Computed values

Calculations on a (100)-oriented surface of YCuO3 (yttrium copper oxide) in No. 62 (film thickness 9.3 Å) with DFT (r2SCAN) yield a surface energy of 1.17 J/m2.
With B1WC, we obtain for Cr_Ag in chalcopyrite AgAlSe2 in No. 122 (1 of 10 replaced) (remark: doubtful) a theoretical widest gap near the Fermi level of 0.917 eV. In the lab, undoped AgAlSe2 (chalcopyrite, I-42d) shows a band gap of 2.55 eV.
Calculations on intermetallic Sr3Mg2Zn7 in No. 12 with HSEsol yield a density of states within about 0.4 eV of the Fermi level of 0.429 states/eV per atom.
Calculations on a (100)-oriented surface of DyRh2Si2 (dysprosium rhodium silicide) in No. 139 (film thickness 4.0 Å) with DFT (r2SCAN) yield a theoretical band gap of 0.00 eV.
Calculations on a (110)-oriented slab of intermetallic SrLa4Ag5 (roughly 8 Å in thickness, outermost Ag sites occupied by Cd) with DFT-PBEsol yield a work function of 3.26 eV.
Calculations on the (110) surface of Pd5Ag2 in C2/c (9.0 Å film) with HISS (remark: doubtful: it includes the strain energy of another functional's geometry) yield a surface energy of 1.29 J/m2.
With B3LYP, we obtain for Ba3Mg2Cu2Sb4 (barium magnesium copper antimonide) in No. 164 a theoretical widest gap near the Fermi level of 1.202 eV and a theoretical gap between filled and empty levels of 1.202 eV.
With r²SCAN+SOC, we obtain for Ti substituting for Ta (site 1 of 2) in Ta2MoAlN2 in P21/m (1 in 8) a density of states within about 0.4 eV of the Fermi level of 0.343 states/eV per atom.